Computed values

[r2SCAN meta-GGA] NbCr2P2 in P-3, trigonal: heat of formation = -0.24 eV per atom
[r2SCAN meta-GGA] Cu2Sb-type MnAlGe in P4/nmm, (001) surface: surface energy σ = 1.27 J/m2
[evGW0] RbZnSb in P63/mmc, hexagonal: theoretical bandgap energy = 1.42 eV
[r2SCAN meta-GGA] Co4Sn in R-3m, rhombohedral: largest atomic magnetic moment = 1.98 μ_B, net magnetization = 1.30 T, spin polarization ratio at the Fermi energy (absolute value) = 68 %, energy of the lowest non-ferromagnetic order relative to the ferromagnetic state = 46 meV per magnetic atom
[r2SCAN+rVV10] LaBiPdS5 in Pmmn: average volume per atom = 21.9 A^3/atom
[r2SCAN+rVV10] ZrSiSe4 in P63/mmc, hexagonal: theoretical min. direct gap = 1.03 eV
[r2SCAN+rVV10] PdIn2SiSe6 in P-1, triclinic: average volume per atom = 26.0 A^3/atom
[r2SCAN meta-GGA] Mn4Fe5 in P-3m1, trigonal: largest atomic magnetic moment = 3.19 μ_B, net magnetization = 0.81 T, spin polarization ratio at the Fermi energy (absolute value) = 24 %, energy of the lowest non-ferromagnetic order relative to the ferromagnetic state = -85 meV per magnetic atom
[r2SCAN meta-GGA] KOsBeH7 in P21, monoclinic: average volume per atom = 11.3 A^3/atom
[r2SCAN meta-GGA] SrZr2N2S2 in R-3m, rhombohedral: G = 61 GPa, Young's modulus = 157 GPa
[r2SCAN meta-GGA] Li2RhGeO6 in Pnn2, orthorhombic: heat of formation = -1.42 eV per atom
[r2SCAN+U+rVV10] CuMoO4 in Pnma: maximum altermagnetic splitting ΔE_max = 0.07 eV, average altermagnetic (AM) splitting of opposite-spin bands = 0.015 eV, altermagnetic (AM) stabilisation energy ΔE = min(E_non-AM) − min(EAM) = -0.1 meV per magnetic atom
[r2SCAN+rVV10] Ag3AlP2 in Cmce, orthorhombic: total magnetic moment per atom = 0.00 μB per atom
[r2SCAN+rVV10] PdOsS3 in P2/m, monoclinic: ρ = 7.78 g cm⁻³, formation energy with respect to competing phases = 72 meV per atom, crystal binding energy relative to isolated atoms = 4.89 eV per atom, D(EF) = 0.09 per eV per atom
[HSE06 hybrid DFT] MnOs2O6 in P42/mnm, tetragonal: average volume per atom = 10.6 A^3/atom
[r2SCAN+U] NiIr2O5 in Cm, monoclinic: largest atomic magnetic moment = 1.64 μ_B, net magnetization = 0.04 T, spin polarization ratio at the Fermi energy (absolute value) = 2 %, energy of the lowest non-ferromagnetic order relative to the ferromagnetic state = -82 meV per magnetic atom
[r2SCAN+rVV10] C10H8 in P21/c, monoclinic: incompressibility = 11 GPa
[HSE06 hybrid DFT] MgBeB4C4 in Cm: theoretical min. direct gap = 1.85 eV
[r2SCAN+U+rVV10] murdochite (PbCu6O8): total magnetic moment per atom = 0.00 μB per atom
[r2SCAN meta-GGA] Sr3Al8 in I4/mmm, tetragonal: total magnetic moment per atom = 0.00 μB per atom
[r2SCAN+rVV10] VPdCuP2 in C2/m, monoclinic: average volume per atom = 14.0 A^3/atom
[r2SCAN meta-GGA] LiMgCr6GaC3 in Ama2 (remark: the magnetic order is undecided): largest atomic magnetic moment = 1.99 μ_B, net magnetization = 0.00 T, spin polarization ratio at the Fermi energy (absolute value) = 0.00 %
[r2SCAN meta-GGA] ScRh3O6 in Pc, monoclinic: theoretical bandgap energy = 1.09 eV
[r2SCAN+U] BaCuFeF6 in R-3m, rhombohedral (remark: the magnetic order is undecided): total magnetic moment per atom = 0.56 μB per atom